{"compound": "Sn₂CdMgP₄", "space_group": "I4̄", "method": "HSE06 hybrid DFT", "theoretical E_gap [eV]": 1.7}
{"compound": "orthorhombic ScLaO₃", "space_group": "Pnma", "method": "r2SCAN meta-GGA", "formation enthalpy [eV atom⁻¹]": -3.8}